{"compound": "CoTi2Te4", "space_group": "C2/m", "method": "r2SCAN + SOC", "orbital moment of Co with magnetisation in the [−0.48 0 1] direction [μ_B]": 0.070, "orbital moment of Ti with magnetisation in the [−0.48 0 1] direction [μ_B]": -0.031}
{"compound": "AuSn2Bi", "space_group": "R3m", "method": "r2SCAN+rVV10", "principal component of the electric field gradient at the gold site [×10²¹ V/m²]": 7.09, "asymmetry parameter η of the Au EFG tensor": 0.00, "magnitude of CQ(Au) [MHz]": 93.8, "maximum gold nuclear quadrupole resonance (NQR) frequency [MHz]": 46.9}